HSE06 hybrid DFT gives CsKNaAs [P-3m1] a calculated energy band gap of 0.90 eV. HSE06 hybrid DFT predicts that KAgPuBr6 [P-31c] has a calculated energy band gap of 1.41 eV. HSE06 hybrid DFT gives PmGdO2I2 [P4mm] (remark: 4f levels left out) a calculated energy band gap of 4.54 eV. r2SCAN meta-GGA predicts that cubic rubidium potassium scandium hydride (Rb2KScH6) [Fm-3m] has a calculated energy band gap of 3.44 eV. HSE06 hybrid DFT predicts that trigonal K3Ac(BO3)2 [P-3m1] has a calculated energy band gap of 4.38 eV. HSE06 hybrid DFT predicts that Lu2ThS3 [P-3m1] has a calculated energy band gap of 0.00 eV. HSE06 hybrid DFT gives Na2Mn2VTe6 [C2/m] a calculated energy band gap of 0.00 eV. r2SCAN meta-GGA gives cubic barium strontium silicide (BaSrSi) [F-43m] a calculated energy band gap of 0.36 eV. HSE06 hybrid DFT gives Dion–Jacobson rubidium calcium tantalate a calculated energy band gap of 3.69 eV. HSE06 hybrid DFT gives monoclinic Li4FeAsO6 [C2] a calculated energy band gap of 3.63 eV. HSE06 hybrid DFT gives FrCeZnSe3 [Cmcm] a calculated energy band gap of 3.05 eV. HSE06 hybrid DFT gives trigonal cesium lead zinc fluoride (Cs3PbZn2F9) [P-3m1] a calculated energy band gap of 5.63 eV.